crystal	symmetry	case	functional	remark	result
2H-MoTe2	P63/mmc, no. 194	O-for-Te substitution (OTe), under the most favourable growth conditions for the dopant, Δμ_O = -3.14 eV and Δμ_Te = -0.35 eV relative to the elemental phases	r²SCAN+rVV10 with HSE06 band edges	not checked against measurements	formation energy (charge 0, Fermi level at VBM) 1.17 eV; ΔHf (EF = E_VBM + Eg/2) 1.17 eV
monoclinic B4C	Cm, no. 8	interstitial Co (Co_i), optimal growth conditions for doping, Co at -0.45 eV on a chemical-potential scale where the pure element is 0	r²SCAN with HSE06 band edges	a lower state may be missing; not checked against measurements	formation energy (charge +2, Fermi level at VBM) 1.63 eV; formation energy (charge +1, Fermi level at VBM) 2.15 eV; formation energy (charge 0, Fermi level at VBM) 3.72 eV; formation energy (charge -1, Fermi level at VBM) 6.18 eV; ΔHf (EF = E_VBM + Eg/2) 3.72 eV
m-HfO2	-	interstitial Ta (Ta_i), optimal growth conditions for doping, Ta at 0 eV on a chemical-potential scale where the pure element is 0	r²SCAN with HSE06 band edges	a lower state may be missing; not checked against measurements	formation energy (charge +2, Fermi level at VBM) -2.05 eV; formation energy (charge +1, Fermi level at VBM) 1.95 eV; formation energy (charge 0, Fermi level at VBM) 6.47 eV; formation energy (charge -1, Fermi level at VBM) 11.38 eV
monoclinic As2Se3	C2/m, no. 12	Si-for-As substitution (SiAs), at the 4i position with 6 Se nearest neighbours, average bond length 2.68 Å, under the growth conditions giving the lowest formation energy, Δμ(Si) = -1.1 eV, Δμ(As) = 0 eV vs. the elemental references	r²SCAN+rVV10 with HSE06 band edges	not checked against measurements	formation energy (charge +1, Fermi level at VBM) 0.14 eV; ΔHf (EF = E_VBM + Eg/2) 0.67 eV
cubic GaAs	-	Pt-for-Ga substitution (PtGa), under the most favourable growth conditions for the dopant, Δμ_Pt = -0.94 eV and Δμ_Ga = -0.48 eV relative to the elemental phases	r²SCAN with HSE06 band edges	the defect may not keep this charge in a larger cell; not checked against measurements	formation energy (charge -3, Fermi level at VBM) 6.22 eV
InAl7N8	Cm	interstitial As, an ordered alloy, with chemical potentials relative to the elements of -0.78 eV for As	r²SCAN with HSE06 band edges	a lower state may be missing; an unsure finite-size correction; not checked against measurements	formation energy (charge +4, Fermi level at VBM) 1.83 eV; formation energy (charge +3, Fermi level at VBM) 2.85 eV; formation energy (charge +2, Fermi level at VBM) 5.06 eV
tetragonal PbTiO3	P4mm, no. 99	interstitial Zn (Zn_i), optimal growth conditions for doping, Zn at -0.61 eV on a chemical-potential scale where the pure element is 0	r²SCAN with HSE06 band edges	a lower state may be missing; not checked against measurements	formation energy (charge +2, Fermi level at VBM) -1.37 eV; formation energy (charge +1, Fermi level at VBM) 1.49 eV; ΔHf (EF = E_VBM + Eg/2) 1.68 eV
3C-SiC	F-43m, no. 216	Cr-for-Si substitution (CrSi), under the most favourable growth conditions for the dopant, Δμ_Cr = -0.01 eV and Δμ_Si = -0.59 eV relative to the elemental phases	r²SCAN with HSE06 band edges	not checked against measurements	formation energy (charge +2, Fermi level at VBM) 1.05 eV; formation energy (charge +1, Fermi level at VBM) 1.20 eV; formation energy (charge 0, Fermi level at VBM) 1.78 eV; formation energy (charge -1, Fermi level at VBM) 4.46 eV; ΔHf (EF = E_VBM + Eg/2) 1.78 eV
cubic ZnTe	-	Na-for-Zn substitution (NaZn), under the most favourable growth conditions for the dopant, Δμ_Na = -1.62 eV and Δμ_Zn = -0.99 eV relative to the elemental phases	r²SCAN+rVV10 with HSE06 band edges	not checked against measurements	formation energy (charge -1, Fermi level at VBM) 1.66 eV; ΔHf (EF = E_VBM + Eg/2) 0.50 eV
ZrO2	P42/nmc	vanadium (V, which isn't a vacancy) on Zr's site, with the pure elements as reservoirs	hybrid DFT (HSE06)	not converged with the cell's size; a hybrid suits this metal reservoir poorly; not checked against measurements	formation energy (charge -3, Fermi level at VBM) 16.87 eV
alpha-Si3N4	-	interstitial Mn (Mn_i), optimal growth conditions for doping, Mn at -0.26 eV on a chemical-potential scale where the pure element is 0	r²SCAN with HSE06 band edges	a lower state may be missing; an unsure finite-size correction; not checked against measurements	formation energy (charge -3, Fermi level at VBM) 20.80 eV; formation energy (charge -4, Fermi level at VBM) 26.07 eV
triclinic HfZrO4	P-1, no. 2	As-for-O substitution (AsO), ordered alloy, Wyckoff position 2i with 1 Hf, 2 Zr and 1 O neighbors at an average distance of 2.20 Å, most favorable growth conditions for this defect, Δμ_As = 0 eV, Δμ_O = -4.18 eV	r²SCAN with HSE06 band edges	not checked against measurements	formation energy (charge +3, Fermi level at VBM) -3.99 eV; formation energy (charge +2, Fermi level at VBM) -1.22 eV; formation energy (charge +1, Fermi level at VBM) 1.35 eV; formation energy (charge 0, Fermi level at VBM) 4.84 eV; formation energy (charge -1, Fermi level at VBM) 8.19 eV; ΔHf (EF = E_VBM + Eg/2) 4.04 eV
zinc blende BP	-	N-for-P substitution (NP), under the most favourable growth conditions for the dopant, Δμ_N = -1.78 eV and Δμ_P = 0 eV relative to the elemental phases	r²SCAN with HSE06 band edges	not checked against measurements	formation energy (charge 0, Fermi level at VBM) 3.20 eV; ΔHf (EF = E_VBM + Eg/2) 3.20 eV
rutile GeO2	P42/mnm	Al on Ge's site, in the growth that favours it most, with chemical potentials relative to the elements of -6.67 eV for Al and -3.25 eV for Ge	r²SCAN with HSE06 band edges + a polaron self-interaction correction	not checked against measurements	formation energy (charge 0, Fermi level at VBM) 1.61 eV
zinc blende ZnSe	-	Zr-for-Zn substitution (ZrZn), under the most favourable growth conditions for the dopant, Δμ_Zr = -1.49 eV and Δμ_Zn = -0.04 eV relative to the elemental phases	r²SCAN with HSE06 band edges	not checked against measurements	formation energy (charge +2, Fermi level at VBM) -0.99 eV; formation energy (charge +1, Fermi level at VBM) 0.36 eV; formation energy (charge 0, Fermi level at VBM) 2.52 eV; ΔHf (EF = E_VBM + Eg/2) 1.43 eV
trigonal Te	P3121	interstitial F, in the growth that favours it most, with chemical potentials relative to the elements of -2.85 eV for F	r²SCAN+rVV10 with HSE06 band edges	an unsure finite-size correction; a lower state may be missing; not checked against measurements	formation energy (charge +1, Fermi level at VBM) 0.86 eV; formation energy (charge -1, Fermi level at VBM) 1.53 eV; ΔHf (EF = E_VBM + Eg/2) 1.16 eV